orthorhombic Cd$_2$ZrO$_4$ [Pbam, No. 55] by DFT (LDA) (remark: doubtful: it includes the strain energy of another functional's geometry) -> formation energy -2.3 eV per atom
cubic Fe$_2$NiGa [F$\bar{4}$3m, No. 216] by DFT (LDA) -> formation energy -0.2 eV per atom
trigonal Sc$_3$GeS$_2$ [P$\bar{3}$m1, No. 164] by DFT (LDA) (remark: doubtful: it includes the strain energy of another functional's geometry) -> formation energy -1.7 eV per atom
W2MoS5Te [Cm] by r²SCAN+D3(BJ) -> formation energy -0.9 eV per atom
CaCuAgIn [F-43m] by DFT-PBEsol -> formation energy -0.2 eV per atom
monoclinic Al$_3$GaGeO$_8$ [Cm, No. 8] by SevenNet-l3i5 (machine-learned potential) -> formation energy -2.5 eV per atom
cubic MgPdNiIn [F$\bar{4}$3m, No. 216] by SOGGA11 -> formation energy -0.4 eV per atom
orthorhombic Ba$_5$Sb$_4$ [Cmce, No. 64] by DFT (r2SCAN) -> formation energy -1.3 eV per atom
hexagonal HfGe [P6$_3$/mmc, No. 194] by RPA@r²SCAN -> formation energy -0.6 eV per atom
tetragonal ZrHfGa$_6$ [P4/mmm, No. 123] by DFT (r2SCAN) -> formation energy -0.4 eV per atom
tetragonal Sr$_2$PbSnO [P4/mmm, No. 123] by DFT-PBEsol -> formation energy -1.2 eV per atom
tetragonal Sr$_2$F$_2$ClBr [P4mm, No. 99] by DFT (r2SCAN) -> formation energy -3.5 eV per atom
MgPd2Cd [Fm-3m] by r²SCAN+D3(BJ)-ATM -> formation energy -0.6 eV per atom
Cd2Zn2SeTe3 [P3m1] by DFT-PBEsol -> formation energy -0.4 eV per atom
monoclinic NaS$_2$F$_2$ [C2/m, No. 12] by DFT-PBEsol -> formation energy -1.3 eV per atom
RbAg3Se2 [P-3m1] by DFT-PBEsol -> formation energy -0.4 eV per atom